Calculated properties

At the DFT (PBE) level, a neutral missing Hf atom (v_{Hf}) (site 2 of 2) in MgZnHf₂O₆ (R3, #146) (40-atom cell, chemical potentials of the pure elements) shows a defect formation energy of 15.63 eV.
According to r2SCAN meta-GGA, neutral interstitial H (Hᵢ) in Al₂NP (R3m, #160) (28-atom cell, chemical potentials of the pure elements) (remark: doubtful: it includes the strain energy of another functional's geometry) has a defect formation energy of 1.11 eV.
At the DFT (PBEsol) level, a neutral missing O atom (v_{O}) (next to 1 Mg and 3 Zn) in ordered Mg₀.₅Zn₀.₅O (R3m, #160) (28-atom cell, chemical potentials of the pure elements) shows a defect formation energy of 4.29 eV.
According to DFT (PBE), a neutral missing Nb atom (v_{Nb}) in rhombohedral potassium niobate (35-atom cell, chemical potentials of the pure elements) has a defect formation energy of 16.30 eV.
At the MACE-MPA-0 (machine-learned potential) level, a neutral O vacancy in K2TaNbO6 (Fm-3m) (30-atom cell, from the pure elements) shows a defect formation energy of 5.02 eV.
According to MACE-MPA-0 (machine-learned potential), a neutral missing N atom (v_{N}) (next to 3 Ge) in HfGe₅N₈ (I4̄, #82) (28-atom cell, chemical potentials of the pure elements) has a defect formation energy of 1.38 eV.
At the r2SCAN meta-GGA level, a neutral C vacancy (next to 6 Ta) in Ta2NbC3 (P-3m1) (24-atom cell, from the pure elements) shows a defect formation energy of 0.89 eV.
At the DFT (PBEsol) level, a neutral missing Sr atom (v_{Sr}) in SrAl₄ (I4/mmm, #139) (Al-rich limit, 45-atom supercell) (remark: doubtful) shows a defect formation energy of 1.75 eV.
According to SevenNet-l3i5 (machine-learned potential), a neutral Ti vacancy in TiGa3N4 (Pm-3m) (32-atom cell, from the pure elements) has a defect formation energy of 2.64 eV.
According to DFT (PBEsol), a neutral Ta-on-Li antisite (site 1 of 2) in Li2TaNbO6 (R3) (40-atom cell, from the pure elements) has a defect formation energy of 2.87 eV.
At the r2SCAN meta-GGA level, a neutral In vacancy (site 2 of 5) in In5PAs4 (Cm) (30-atom cell, from the pure elements) (remark: doubtful) shows a defect formation energy of 3.80 eV.
At the PET-OMat-S+D3(BJ) (machine-learned potential) level, neutral Al on the Sb site (Al_{Sb}) (site 1 of 6) in GaAl₅Sb₆ (P3m1, #156) (48-atom cell, chemical potentials of the pure elements) shows a defect formation energy of 2.35 eV.
At the DFT (PBE) level, a neutral missing N atom (v_{N}) in ordered Hf₀.₅Zr₀.₅N (P6̄m2, #187) (36-atom cell, chemical potentials of the pure elements) (remark: doubtful: it includes the strain energy of another functional's geometry) shows a defect formation energy of 3.48 eV.
At the optB88-vdW level, a neutral W-on-Se antisite in NbWS3Se (P3m1) (24-atom cell, from the pure elements) (remark: doubtful: it includes the strain energy of another functional's geometry) shows a defect formation energy of 4.62 eV.
At the DFT (PBEsol) level, a neutral H interstitial in HfTiO4 (C2/m) (36-atom cell, from the pure elements) shows a defect formation energy of 0.72 eV.
According to PBE+D3(BJ), a neutral missing B atom (v_{B}) in AlBNP (P3m1, #156) (36-atom cell, chemical potentials of the pure elements) has a defect formation energy of 3.35 eV.
At the DFT (PBE) level, neutral vanadium on the Fe site in V₂FePd (P4/mmm, #123) (32-atom cell, chemical potentials of the pure elements) shows a defect formation energy of 0.57 eV.
According to PET-OMat-S (machine-learned potential), a neutral missing Te atom (v_{Te}) (site 3 of 6) in a sheet of ScBiSb₂Te₆ (20-atom cell, chemical potentials of the pure elements) has a defect formation energy of 2.04 eV.
At the DFT (PBE) level, neutral P on the Al site (P_{Al}) (site 2 of 5) in ordered AlP₀.₈As₀.₂ (R3m, #160) (70-atom cell, chemical potentials of the pure elements) shows a defect formation energy of 2.70 eV.
At the PBE+D3(BJ) level, neutral Ta on the Sn site (Ta_{Sn}) (site 1 of 2) in TaSn₃Se₈ (P2/m, #10) (24-atom cell, chemical potentials of the pure elements) shows a defect formation energy of -1.04 eV.
According to r²SCAN+D4, a neutral missing Al atom (v_{Al}) (site 1 of 2) in Ga₂AlSb₃ (P3m1, #156) (36-atom cell, chemical potentials of the pure elements) (remark: doubtful: it includes the strain energy of another functional's geometry) has a defect formation energy of 2.70 eV.
According to PBE+D3(BJ), a neutral missing S atom (v_{S}) (site 2 of 3) in ordered SnS₁.₅Te₀.₅ (P3m1, #156) (24-atom cell, chemical potentials of the pure elements) has a defect formation energy of 1.30 eV.
At the r2SCAN meta-GGA level, a neutral Se self-interstitial (Seᵢ) in Sb₂SeTe₂ (P1, #1) (30-atom cell, chemical potentials of the pure elements) (remark: doubtful: it includes the strain energy of another functional's geometry) shows a defect formation energy of 0.79 eV.
According to PET-OMat-S (machine-learned potential), a neutral missing O atom (v_{O}) in a sheet of hafnium oxide (Hf-rich limit, 36-atom supercell) has a defect formation energy of 1.44 eV.